Computed values

Formula, System, Theory, Spin-up minus spin-down electron count in the atom's Voronoi cell [electrons]
baddeleyite-type hafnia, "substitutional F impurity at the O site complexed with a substitutional N impurity at the O site, charge -1, spin 1/2, on the O site with 4 Hf at a mean 2.20 Å and the O site with 3 Hf at a mean 2.08 Å, about C1 symmetry, nucleus: Hf with 7 O at 2.05 to 2.26 Å, 5.65 Å from the atom with the most spin", r2SCAN on HSE06 geometries, 0.013